First-principles data

single Cr atom adsorbed at the B step edge (triangular microfacet) of Al(111) by RPBE (remark: the same calculation in r2SCAN+rVV10 missed its lab check on barriers; the adatom is metastable, as it's lower once it enters or rearranges the surface; it may sink or react before it hops) → upper-terrace surface diffusion activation energy, hop mechanism 0.029 eV, ledge diffusion barrier, hopping at the foot of the step 0.405 eV, energy barrier for an adatom at the upper step edge to hop down to the lower terrace 0.312 eV, step-edge (Ehrlich–Schwoebel) barrier for interlayer hopping, descent saddle minus terrace saddle 0.243 eV, step-descent barrier by exchange, from the upper step edge 0.004 eV, additional step-edge barrier for exchange descent, taken as descent saddle energy minus terrace saddle energy -0.065 eV
Hf monomer at a close-packed step on Rh(100) by RPBE (remark: the same calculation in r2SCAN+rVV10 missed its lab check on barriers) → upper-terrace surface diffusion activation energy, hop mechanism 0.945 eV, ledge diffusion barrier, hopping at the foot of the step 0.598 eV, energy barrier for an adatom at the upper step edge to hop down to the lower terrace 1.570 eV, step-edge (Ehrlich–Schwoebel) barrier for interlayer hopping, descent saddle minus terrace saddle 0.834 eV, step-descent barrier by exchange, from the upper step edge 0.841 eV, additional step-edge barrier for exchange descent, taken as descent saddle energy minus terrace saddle energy 0.106 eV
single Al adatom at an A step (with a square microfacet) of Au(111) by GGA-PBEsol (remark: the same calculation in r2SCAN+rVV10 missed its lab check on barriers; the adatom is metastable, as it's lower once it enters or rearranges the surface) → upper-terrace surface diffusion activation energy, hop mechanism 0.086 eV, ledge diffusion barrier, hopping at the foot of the step 0.718 eV, energy barrier for an adatom at the upper step edge to hop down to the lower terrace 0.192 eV, step-edge (Ehrlich–Schwoebel) barrier for interlayer hopping, descent saddle minus terrace saddle 0.106 eV
single Cr adatom at an A step (with a square microfacet) of Ru(0001) by GGA-PBEsol (remark: the same calculation in r2SCAN+rVV10 missed its lab check on barriers; functionals disagree on its spin) → upper-terrace surface diffusion activation energy, hop mechanism 0.414 eV, ledge diffusion barrier, hopping at the foot of the step 0.710 eV, energy barrier for an adatom at the upper step edge to hop down to the lower terrace 0.650 eV, step-edge (Ehrlich–Schwoebel) barrier for interlayer hopping, descent saddle minus terrace saddle 0.491 eV, step-descent barrier by exchange, from the upper step edge 0.451 eV, additional step-edge barrier for exchange descent, taken as descent saddle energy minus terrace saddle energy 0.292 eV
Mn monomer at a close-packed step on Ta(110) by RPBE (remark: the same calculation in r2SCAN+rVV10 missed its lab check on barriers; functionals disagree on its spin) → upper-terrace surface diffusion activation energy, hop mechanism 0.313 eV, ledge diffusion barrier, hopping at the foot of the step 0.339 eV, energy barrier for an adatom at the upper step edge to hop down to the lower terrace 0.817 eV, step-edge (Ehrlich–Schwoebel) barrier for interlayer hopping, descent saddle minus terrace saddle 0.561 eV, step-descent barrier by exchange, from the upper step edge 0.693 eV, additional step-edge barrier for exchange descent, taken as descent saddle energy minus terrace saddle energy 0.437 eV
Ir monomer at a close-packed step on Nb(110) by GGA-PBEsol (remark: the same calculation in r2SCAN+rVV10 missed its lab check on barriers; the adatom is metastable, as it's lower once it enters or rearranges the surface) → upper-terrace surface diffusion activation energy, hop mechanism 0.571 eV, ledge diffusion barrier, hopping at the foot of the step 0.572 eV, energy barrier for an adatom at the upper step edge to hop down to the lower terrace 1.549 eV, step-edge (Ehrlich–Schwoebel) barrier for interlayer hopping, descent saddle minus terrace saddle 1.044 eV, step-descent barrier by exchange, from the upper step edge 0.393 eV, additional step-edge barrier for exchange descent, taken as descent saddle energy minus terrace saddle energy -0.112 eV